DFT results

SiSeS (#65) / r2SCAN+rVV10 / ⟨V_Bader⟩(Si) 7.1 Å3 / ⟨V_Bader⟩(Se) 36.6 Å3 / ⟨V_Bader⟩(S) 30.5 Å3
CsKTiSe3 (#12) / r2SCAN+rVV10 / ⟨V_Bader⟩(Cs) 39.5 Å3 / ⟨V_Bader⟩(K) 22.9 Å3 / ⟨V_Bader⟩(Ti) 11.2 Å3 / ⟨V_Bader⟩(Se) 44.2 Å3
Li4CrWPo2O12 (#1) / r²SCAN / ⟨V_Bader⟩(Li) 3.0 Å3 / ⟨V_Bader⟩(Cr) 6.3 Å3 / ⟨V_Bader⟩(W) 8.9 Å3 / ⟨V_Bader⟩(Po) 17.5 Å3 / ⟨V_Bader⟩(O) 14.1 Å3
Ba4Sb2O9 (P63/m) / r²SCAN / ⟨V_Bader⟩(Ba) 25.4 Å3 / ⟨V_Bader⟩(Sb) 9.4 Å3 / ⟨V_Bader⟩(O) 16.1 Å3